{"compound": "tetragonal Cu2BeBS4", "space_group": "#82", "method": "DFT (PBE)", "net spin moment [Bohr magnetons per atom]": 0.00}
{"compound": "MnVF5", "space_group": "C2/c", "method": "r2SCAN meta-GGA", "net spin moment [Bohr magnetons per atom]": 0.00}